Task: estimate the DFT-r2SCAN result for an In atom (bonded to 5 O; 3.64 Å from the defect) at an O vacancy holding one H (charge +1; as H on metal; the missing O was bonded to 1 In, 1 Ga and 1 Zn; nearest metals Ga at 2.0 Å, In at 2.3 Å, Zn at 2.5 Å, Ga at 2.8 Å and Ga at 3.2 Å) in am-InGaZnO4 (remark: such values missed their lab check, which had only other elements; a learned potential made the glass).
Answer: quadrupole coupling C_Q of ¹¹⁵In 112 MHz and field-gradient asymmetry η 0.45

Task: estimate the HSE06 on r2SCAN geometries result for an In atom (bonded to 5 O at 2.03 to 2.29 Å) in amorphous mixed oxide of indium, gallium and zinc in the atomic proportions 10:1:1 (melt-quench model no. 2, without defects) (remark: such values missed their lab check, which had only other elements; a learned potential made the glass).
Answer: quadrupole coupling C_Q of ¹¹⁵In 242 MHz

Q: What does LAK on r2SCAN geometries give for an In atom (bonded to 5 O; to 6 O without the defect; 2.49 Å from the defect) at interstitial H (charge -1; as a hydroxyl; nearest metals In at 2.4 Å, Zn at 2.5 Å, In at 2.5 Å, In at 2.8 Å and In at 2.9 Å) in amorphous In-Ga-Zn oxide (In:Ga:Zn = 4:1:1) (remark: such values missed their lab check, which had only other elements; a learned potential made the glass; metals trap two of the electrons, and in HSE06 such forms are almost never as stable as charge +1; includes a lasting rearrangement of the glass; the sign means little, as η is near 1)?
A: The quadrupole coupling C_Q of ¹¹⁵In is -184 MHz.

Q: What does HSE06 on r2SCAN geometries give for an In atom (bonded to 5 O at 2.08 to 2.17 Å) in amorphous mixed oxide of indium, gallium and zinc in the atomic proportions 2:1:1 (melt-quench model no. 2, without defects) (remark: such values missed their lab check, which had only other elements; a learned potential made the glass; the sign means little, as η is near 1)?
A: The quadrupole coupling C_Q of ¹¹⁵In is 145 MHz.

Q: What does LAK on r2SCAN geometries give for an In atom (bonded to 5 O; 2.92 Å from the defect) at an O vacancy (charge +2; the missing O was bonded to 1 In, 1 Ga and 1 Zn; nearest metals Zn at 2.4 Å, In at 2.9 Å, Ga at 3.2 Å, Ga at 3.3 Å and Ga at 3.4 Å) in amorphous mixed oxide of indium, gallium and zinc in the atomic proportions 1:3:2 (remark: such values missed their lab check, which had only other elements; a learned potential made the glass)?
A: The quadrupole coupling C_Q of ¹¹⁵In is 441 MHz.

Q: What does HSE06 on r2SCAN geometries give for an In atom (bonded to 5 O; to 6 O without the defect; 2.46 Å from the defect) at an O vacancy holding two H (charge 0; as two H on metals; the missing O was bonded to 1 In and 2 Ga; nearest metals Ga at 2.1 Å, Ga at 2.4 Å, In at 2.5 Å, Ga at 2.9 Å and Ga at 3.3 Å) in amorphous mixed oxide of indium, gallium and zinc in the atomic proportions 1:4:1 (remark: such values missed their lab check, which had only other elements; a learned potential made the glass)?
A: The quadrupole coupling C_Q of ¹¹⁵In is 279 MHz.

Task: estimate the LAK on r2SCAN geometries result for an In atom (bonded to 5 O at 2.07 to 2.22 Å) (the lower in coupling of 2 such) in amorphous In-Ga-Zn oxide (In:Ga:Zn = 3:1:1) (defect-free, quenched sample 2) (remark: such values missed their lab check, which had only other elements; a learned potential made the glass).
Answer: quadrupole coupling C_Q of ¹¹⁵In 154 MHz

Task: estimate the DFT-r2SCAN result for an In atom (bonded to 6 O; to 5 O without the defect; 2.65 Å from the defect) at interstitial H (charge -1; as a hydroxyl; nearest metals Zn at 2.6 Å, In at 2.7 Å, In at 2.8 Å, Zn at 2.9 Å and In at 3.1 Å) in amorphous In-Zn oxide (In:Zn = 2:1) (remark: such values missed their lab check, which had only other elements; a learned potential made the glass; it may ionize in a larger cell; metals trap two of the electrons, and in HSE06 such forms are almost never as stable as charge +1).
Answer: quadrupole coupling C_Q of ¹¹⁵In -319 MHz and field-gradient asymmetry η 0.34

Q: What does DFT-r2SCAN give for an In atom (bonded to 6 O; to 5 O without the defect; 4.00 Å from the defect) at interstitial H (charge -1; as H on metal; nearest metals Zn at 1.6 Å, Ga at 1.8 Å, In at 3.0 Å, Zn at 3.5 Å and In at 3.5 Å) in amorphous mixed oxide of indium, gallium and zinc in the atomic proportions 2:1:2 (remark: such values missed their lab check, which had only other elements; a learned potential made the glass; usually not the lowest form at this charge; includes a lasting rearrangement of the glass; the sign means little, as η is near 1)?
A: The quadrupole coupling C_Q of ¹¹⁵In is 240 MHz and the field-gradient asymmetry η is 0.96.

Q: What does DFT-r2SCAN give for an In atom (bonded to 6 O; 3.96 Å from the defect) at interstitial H (charge +1; as a hydroxyl; nearest metals Zn at 2.5 Å, Zn at 2.5 Å, In at 2.7 Å, Zn at 2.7 Å and In at 3.0 Å) in amorphous mixed oxide of indium, gallium and zinc in the atomic proportions 2:1:3 (remark: such values missed their lab check, which had only other elements; a learned potential made the glass)?
A: The quadrupole coupling C_Q of ¹¹⁵In is 237 MHz and the field-gradient asymmetry η is 0.80.

Q: What does HSE06 on r2SCAN geometries give for an In atom (bonded to 5 O; 3.13 Å from the defect) at an O vacancy holding one H (charge -1; as H on metal; the missing O was bonded to 2 In and 1 Ga; nearest metals In at 1.9 Å, In at 2.1 Å, Ga at 2.9 Å, In at 3.1 Å and Ga at 3.2 Å) in amorphous In-Ga-Zn oxide (In:Ga:Zn = 4:2:3) (remark: such values missed their lab check, which had only other elements; a learned potential made the glass; it may ionize in a larger cell; metals trap two of the electrons, and in HSE06 such forms are almost never as stable as charge +1; includes a lasting rearrangement of the glass)?
A: The quadrupole coupling C_Q of ¹¹⁵In is 201 MHz.

Q: What does DFT-r2SCAN give for an In atom (bonded to 5 O; 2.80 Å from the defect) at interstitial H (charge -1; as a hydroxyl; nearest metals Ga at 2.5 Å, In at 2.8 Å, Zn at 2.8 Å, Zn at 3.2 Å and Ga at 3.3 Å) in amorphous In-Ga-Zn oxide (In:Ga:Zn = 3:1:2) (remark: such values missed their lab check, which had only other elements; a learned potential made the glass; it may ionize in a larger cell; metals trap two of the electrons, and in HSE06 such forms are almost never as stable as charge +1)?
A: The quadrupole coupling C_Q of ¹¹⁵In is -257 MHz and the field-gradient asymmetry η is 0.55.

Task: estimate the DFT-r2SCAN result for an In atom (bonded to 7 O; to 6 O without the defect; 2.94 Å from the defect) at interstitial H (charge -1; as a hydroxyl; nearest metals Ga at 2.3 Å, In at 2.5 Å, In at 2.7 Å, In at 2.7 Å and In at 2.9 Å) in amorphous oxide of In and Ga in the atomic ratio 1:1 (remark: such values missed their lab check, which had only other elements; a learned potential made the glass; metals trap two of the electrons, and in HSE06 such forms are almost never as stable as charge +1).
Answer: quadrupole coupling C_Q of ¹¹⁵In 239 MHz and field-gradient asymmetry η 0.17

Q: What does HSE06 on r2SCAN geometries give for an In atom (with a share of the trapped electrons; neighbours O at 2.09, 2.14, 2.17 and 2.37 Å; nearest metal Ga at 2.91 Å; 1.74 Å from the defect) at an O vacancy (charge 0; the missing O was bonded to 1 In and 2 Ga; nearest metals In at 1.7 Å, Ga at 1.8 Å, Ga at 2.5 Å, Ga at 3.3 Å and In at 3.4 Å) in amorphous In-Ga oxide (In:Ga = 2:1) (remark: such values missed their lab check, which had only other elements; a learned potential made the glass; includes a lasting rearrangement of the glass)?
A: The quadrupole coupling C_Q of ¹¹⁵In is 424 MHz and the field-gradient asymmetry η is 0.08.

Q: What does LAK on r2SCAN geometries give for an In atom (bonded to 5 O at 2.04 to 2.28 Å) in amorphous mixed oxide of indium, gallium and zinc in the atomic proportions 1:2:1 (melt-quench model no. 3, without defects) (remark: such values missed their lab check, which had only other elements; a learned potential made the glass)?
A: The quadrupole coupling C_Q of ¹¹⁵In is 250 MHz.

Q: What does HSE06 on r2SCAN geometries give for an In atom (bonded to 4 O and 1 H; to 5 O without the defect; 1.95 Å from the defect) at an O vacancy holding one H (charge +1; as H on metal; the missing O was bonded to 2 In and 2 Zn; nearest metals Zn at 1.9 Å, In at 2.1 Å, In at 2.3 Å, Zn at 2.9 Å and Zn at 3.5 Å) in amorphous oxide of In and Zn in the atomic ratio 1:2 (remark: such values missed their lab check, which had only other elements; a learned potential made the glass)?
A: The quadrupole coupling C_Q of ¹¹⁵In is 281 MHz.

Task: estimate the LAK on r2SCAN geometries result for an In atom (bonded to 5 O; 3.28 Å from the defect) at an O vacancy holding two H (charge 0; as two H on metals; the missing O was bonded to 4 Ga; nearest metals Ga at 1.6 Å, Ga at 2.1 Å, Ga at 2.3 Å, Ga at 2.3 Å and Ga at 3.2 Å) in amorphous oxide of In and Ga in the atomic ratio 1:2 (remark: such values missed their lab check, which had only other elements; a learned potential made the glass).
Answer: quadrupole coupling C_Q of ¹¹⁵In 153 MHz

Q: What does HSE06 on r2SCAN geometries give for an In atom (bonded to 6 O; 3.76 Å from the defect) at an O vacancy holding one H (charge +1; as H on metal; the missing O was bonded to 1 In and 2 Zn; nearest metals In at 1.8 Å, Zn at 2.1 Å, Zn at 2.7 Å, In at 3.6 Å and In at 3.6 Å) in amorphous oxide of In and Zn in the atomic ratio 5:1 (remark: such values missed their lab check, which had only other elements; a learned potential made the glass)?
A: The quadrupole coupling C_Q of ¹¹⁵In is -308 MHz.

Q: What does DFT-r2SCAN give for an In atom (bonded to 6 O; 2.60 Å from the defect) at interstitial H (charge +1; as a hydroxyl; nearest metals In at 2.3 Å, In at 2.5 Å, In at 2.6 Å, Ga at 2.6 Å and In at 3.2 Å) in amorphous In-Ga-Zn oxide (In:Ga:Zn = 5:1:3) (remark: such values missed their lab check, which had only other elements; a learned potential made the glass; the sign means little, as η is near 1)?
A: The quadrupole coupling C_Q of ¹¹⁵In is 108 MHz and the field-gradient asymmetry η is 0.98.

Task: estimate the HSE06 on r2SCAN geometries result for an In atom (bonded to 5 O; 3.85 Å from the defect) at an O vacancy holding one H (charge -1; as H on metal; the missing O was bonded to 4 In; nearest metals Ga at 1.6 Å, In at 2.2 Å, In at 2.3 Å, In at 2.6 Å and In at 3.7 Å) in amorphous oxide of In and Ga in the atomic ratio 3:1 (remark: such values missed their lab check, which had only other elements; a learned potential made the glass; it may ionize in a larger cell; metals trap two of the electrons, and in HSE06 such forms are almost never as stable as charge +1; the sign means little, as η is near 1).
Answer: quadrupole coupling C_Q of ¹¹⁵In -245 MHz

Task: estimate the LAK on r2SCAN geometries result for an In atom (bonded to 6 O at 2.09 to 2.31 Å) in amorphous mixed oxide of indium, gallium and zinc in the atomic proportions 1:1:2 (melt-quench model no. 1, without defects) (remark: such values missed their lab check, which had only other elements; a learned potential made the glass; the sign means little, as η is near 1).
Answer: quadrupole coupling C_Q of ¹¹⁵In 217 MHz

Task: estimate the HSE06 on r2SCAN geometries result for an In atom (bonded to 6 O; to 5 O without the defect; 2.60 Å from the defect) at interstitial H (charge -1; as a hydroxyl; nearest metals Zn at 2.2 Å, In at 2.5 Å, In at 2.6 Å, Ga at 2.7 Å and Zn at 2.7 Å) in amorphous mixed oxide of indium, gallium and zinc in the atomic proportions 2:2:1 (remark: such values missed their lab check, which had only other elements; a learned potential made the glass; metals trap two of the electrons, and in HSE06 such forms are almost never as stable as charge +1; includes a lasting rearrangement of the glass).
Answer: quadrupole coupling C_Q of ¹¹⁵In -195 MHz

Task: estimate the HSE06 on r2SCAN geometries result for an In atom (with a share of the trapped electrons; neighbours O at 2.14, 2.15, 2.17, 2.18 and 2.27 Å; nearest metal In at 3.12 Å; 2.39 Å from the defect) at an O vacancy (charge 0; the missing O was bonded to 3 In; nearest metals In at 1.9 Å, In at 2.4 Å, In at 3.1 Å, In at 3.7 Å and In at 3.8 Å) in am-In2O3 (remark: such values missed their lab check, which had only other elements; a learned potential made the glass; the structure isn't a minimum in HSE06; it may ionize in a larger cell; includes a lasting rearrangement of the glass).
Answer: quadrupole coupling C_Q of ¹¹⁵In 191 MHz and field-gradient asymmetry η 0.87